Computed values

We ran transition-state theory on HSE06-D3(BJ)//r2SCAN+rVV10 on the reaction O-H* + MoCl5 → O-MoCl4* + HCl at a full inhibitor layer of benzoic acid (bound by PhCOOH + OH* → C7H5O2* + H2O; 3.4 per nm²) on non-crystalline SiO2 with 4.1 surface OH groups per square nanometer (1.45 nm² supercell, gas pressure 10 Pa) (remark: not checked against measurements; a higher saddle may lie on the way; one patch of a glass that a learned potential made; the slab has a lower form; with estimated vibrations) and found that its log10 of the site-normalised net rate (s⁻¹) at 250 °C, parallel reactions not considered is -24.4, its log10 of the site-normalised net rate (s⁻¹) at 400 °C, parallel reactions not considered is -19.1 and its log10 of the site-normalised net rate (s⁻¹) at 550 °C, parallel reactions not considered is -15.7.
We ran HSE06-D3(BJ)//r2SCAN+rVV10 on the reaction [C4H9S]* + HfCl4 → Cl* + [C4H9S]HfCl3 at a full inhibitor layer of butanethiol (bound by BuSH + OH* → C4H9S* + H2O; 5.8 per nm²), less one molecule per cell, on hexagonal La2O3(0001) surface with a hydroxyl density of 10.0 OH/nm² (1.20 nm² surface unit cell) (remark: not checked against measurements; from a constrained structure, not a true saddle; other bonds change too; the slab has a lower form; the surface has many forms, and lower ones may exist; the true top may be higher) and found that its transition-state energy relative to the separated reactants is 0.06 eV and its Ea from the adsorbed state is 0.73 eV.
When the reaction Ru(chd)(CO)3 → Ru(chd)(CO)2* + CO* (Ru(chd)(CO)3 = tricarbonyl(1,3-cyclohexadiene)ruthenium) at a full inhibitor layer of acetylacetone (enol) (bound by Hacac → C5H7O2* + ½ H2; 2.7 per nm²) on bare Cu(111) surface (1.48 nm² surface unit cell) is calculated with optB88-vdW//r2SCAN+rVV10 (remark: not checked against measurements; an unconfirmed saddle; the inhibitors move aside, over an unknown barrier), the transition-state energy relative to the separated reactants is 0.67 eV, the Ea from the adsorbed state is 1.16 eV and the shift of the transition-state energy by the inhibitor, inhibited less uninhibited surface, each at its best site is 1.16 eV.
We ran transition-state theory on r2SCAN+rVV10 on the reaction C4H12NOSi* + H2O → C4H13NOSi + OH* at a full inhibitor layer of bis(dimethylamino)dimethylsilane (bound by SiMe2(NMe2)2 + H* → SiC4H12N* + C2H7N; 2.0 per nm²) on amorphous MoO3 with 4.1 OH per nm² (a model of molybdenum's native oxide) (1.46 nm² cell, gas at 10 Pa) (remark: this method missed its lab check on layers' densities and losses; from a constrained structure, not a true saddle; one patch of a glass that a learned potential made; with estimated vibrations) and found that its log10 of the pre-exponential factor for the reaction from the adsorbed state in s⁻¹ at 250 °C is 15.3 and its log k (base 10, k in s⁻¹) for the surface reaction from the adsorbed state at 250 °C is -0.1.